Simulation summary

CuNi₂Sn (Cmcm, No. 63), (001) surface plane, 8.6 Å film by revPBE -> density of states within about 0.2 eV of the Fermi level 0.604 states/eV per atom
Al₄CuIr (I422, No. 97), (100) surface plane, 6.0 Å film by r2SCAN (remark: doubtful: it includes the strain energy of another functional's geometry) -> surface energy 1.66 J/m²
AlBNP (R3m, No. 160), neutral native P interstitial, 28-atom cell by TPSS (remark: doubtful) -> net spin moment of the cell 0.458 μB, largest spin moment on one atom 0.092 μB
Al₂CdHfO₆ (P-3m1, No. 164) by PBE -> static dielectric constant 14.9